When bis(ethylbenzene)molybdenum adsorbed on a full inhibitor layer of pyridine (bound by pyridine → C5H4N* + ½ H2; 4.5 per nm²) on pristine (100) surface of TiN (1.78 nm² supercell, gas pressure 10 Pa) is calculated with transition-state theory on r2SCAN+rVV10 (remark: not checked against measurements; a structure isn't fully relaxed; its electronic state is in doubt; with estimated vibrations), the log10 θ$_{mol}$,eq (fractional, non-reactive) at 250 °C is -8.7.
We ran transition-state theory on r2SCAN+rVV10 on Si2H6 adsorbed on a-SiO$_{2}$ (4.1 OH/nm²) (1.45 nm² supercell, gas pressure 10 Pa) (remark: not checked against measurements; one patch of a glass that a learned potential made; the slab has a lower form) and found that its log10 θ$_{mol}$,eq (fractional, non-reactive) at 250 °C is -7.1.
When bis(ethylcyclopentadienyl)ruthenium adsorbed on a full inhibitor layer of acetic acid (bound by AcOH → C2H3O* + O* + ½ H2; 3.9 per nm²) on clean Mo(110) surface (1.54 nm² supercell, gas pressure 10 Pa) is calculated with transition-state theory on rev-vdW-DF2//r2SCAN+rVV10 (remark: not checked against measurements; with estimated vibrations), the log10 θ$_{mol}$,eq (fractional, non-reactive) at 250 °C is -6.8.
We ran transition-state theory on r2SCAN+rVV10 on tetrakis(dimethylamido)titanium adsorbed on Cu native-oxide surrogate, Cu$_{2}$O(100) with 5.6 bridging OH per square nanometer (1.43 nm² supercell, gas pressure 10 Pa) (remark: not checked against measurements) and found that its log10 θ$_{mol}$,eq (fractional, non-reactive) at 250 °C is -4.4.
We ran transition-state theory on rev-vdW-DF2//r2SCAN+rVV10 on tetrakis(dimethylamido)hafnium adsorbed on a full inhibitor layer of butylphosphonic acid (bound by BuPO3H2 → PC4H10O3* + ½ H2; 5.4 per nm²), less one molecule per cell, on clean W(110) surface (1.48 nm² supercell, gas pressure 10 Pa) (remark: not checked against measurements; the reference layer relaxed to a lower form; with estimated vibrations) and found that its log10 θ$_{mol}$,eq (fractional, non-reactive) at 250 °C is -10.2.
We ran transition-state theory on HSE06-D3(BJ)//r2SCAN+rVV10 on MoO2Cl2 adsorbed on a full inhibitor layer of bis(dimethylamino)dimethylsilane (bound by SiMe2(NMe2)2 + H* → SiC4H12N* + C2H7N; 1.8 per nm²) on a-Al$_{2}$O$_{3}$ (7.2 OH/nm²) (1.11 nm² supercell, gas pressure 10 Pa) (remark: not checked against measurements; one patch of a glass that a learned potential made; the slab has a lower form; with estimated vibrations) and found that its log10 θ$_{mol}$,eq (fractional, non-reactive) at 400 °C is -1.4.
When tetrakis(dimethylamido)hafnium adsorbed on a full inhibitor layer of (dimethylamino)trimethylsilane (bound by SiMe3(NMe2) → SiC3H9* + C2H6N*; 1.3 per nm²), less one molecule per cell, on bare C54-TiSi$_{2}$(001) slab (1.57 nm² supercell, gas pressure 10 Pa) is calculated with transition-state theory on optB88-vdW//r2SCAN+rVV10 (remark: not checked against measurements; the inhibitors move aside, over an unknown barrier; the slab has a lower form; with estimated vibrations), the log10 θ$_{mol}$,eq (fractional, non-reactive) at 250 °C is 0.0.
When TaCl5 adsorbed on bare Cu(111) (0.88 nm² cell, gas at 10 Pa) is calculated with transition-state theory on rev-vdW-DF2//r2SCAN+rVV10 (remark: this method missed its lab check on desorption), the log10 θ$_{mol}$,eq (fractional, non-reactive) at 250 °C is -4.1.
When tetraisopropoxohafnium adsorbed on amorphous WO$_{3}$ surface bearing 4.1 OH groups per square nanometer, a model of the native oxide on W metal (1.46 nm² supercell, gas pressure 10 Pa) is calculated with transition-state theory on optB88-vdW//r2SCAN+rVV10 (remark: not checked against measurements; one patch of a glass that a learned potential made), the log10 θ$_{mol}$,eq (fractional, non-reactive) at 250 °C is 0.0.
We ran transition-state theory on optB88-vdW//r2SCAN+rVV10 on HfI4 adsorbed on a full inhibitor layer of acetic acid (bound by AcOH + OH* → C2H3O2* + H2O; 6.7 per nm²) on a-HfO$_{2}$ (6.7 OH/nm²) (1.19 nm² supercell, gas pressure 10 Pa) (remark: not checked against measurements; one patch of a glass that a learned potential made; with estimated vibrations) and found that its log10 θ$_{mol}$,eq (fractional, non-reactive) at 250 °C is -0.2.
We ran transition-state theory on r2SCAN+rVV10 on (cyclopentadienyl)trimethoxohafnium adsorbed on a full inhibitor layer of acetylacetone (enol) (bound by Hacac + NH2* → C5H7O2* + NH3; 3.4 per nm²) on amorphous Si$_{3}$N$_{4}$ surface with 4.3 NH$_{2}$ nm⁻² and 4.3 NH nm⁻² (1.16 nm² supercell, gas pressure 10 Pa) (remark: not checked against measurements; one patch of a glass that a learned potential made; the slab has a lower form; with estimated vibrations) and found that its log10 θ$_{mol}$,eq (fractional, non-reactive) at 250 °C is -6.9.
We ran transition-state theory on HSE06-D3(BJ)//r2SCAN+rVV10 on MoO2Cl2 adsorbed on a full inhibitor layer of (dimethylamino)trimethylsilane (bound by SiMe3(NMe2) + H* → SiC3H9* + C2H7N; 3.4 per nm²), less one molecule per cell, on a-InGaZnO$_{4}$ (6.9 OH/nm²) (1.16 nm² supercell, gas pressure 10 Pa) (remark: not checked against measurements; one patch of a glass that a learned potential made; the slab has a lower form; with estimated vibrations) and found that its log10 θ$_{mol}$,eq (fractional, non-reactive) at 400 °C is -2.2.
We ran transition-state theory on rev-vdW-DF2//r2SCAN+rVV10 on tetrakis(dimethylamido)hafnium adsorbed on a full inhibitor layer of aniline (bound by aniline → C6H6N* + ½ H2; 4.3 per nm²) on pristine (110) surface of NiAl (0.92 nm² supercell, gas pressure 10 Pa) (remark: not checked against measurements; with estimated vibrations) and found that its log10 θ$_{mol}$,eq (fractional, non-reactive) at 250 °C is -9.6.
We ran transition-state theory on HSE06-D3(BJ)//r2SCAN+rVV10 on bis(ethylcyclopentadienyl)ruthenium adsorbed on a full inhibitor layer of aniline (bound by aniline + OH* → C6H6N* + H2O; 3.6 per nm²) on wurtzite-type CoO(0001) surface with a bridging OH coverage of 5.7 nm⁻² (model of the native oxide of Co) (1.40 nm² supercell, gas pressure 10 Pa) (remark: not checked against measurements; with estimated vibrations) and found that its log10 θ$_{mol}$,eq (fractional, non-reactive) at 250 °C is -6.9.
When (cyclopentadienyl)tris(dimethylamido)hafnium adsorbed on a full inhibitor layer of methanesulfonic acid (bound by MeSO3H → CH3SO3* + ½ H2; 5.7 per nm²) on clean Ru(0001) surface (1.57 nm² supercell, gas pressure 10 Pa) is calculated with transition-state theory on optB88-vdW//r2SCAN+rVV10 (remark: not checked against measurements; with estimated vibrations), the log10 θ$_{mol}$,eq (fractional, non-reactive) at 250 °C is -7.3.
We ran transition-state theory on r2SCAN+rVV10 on MoO2Cl2 adsorbed on a full inhibitor layer of butanethiol (bound by BuSH → C4H9S* + ½ H2; 6.1 per nm²) on clean Co(0001) surface (1.47 nm² supercell, gas pressure 10 Pa) (remark: not checked against measurements; with estimated vibrations) and found that its log10 θ$_{mol}$,eq (fractional, non-reactive) at 400 °C is -9.3.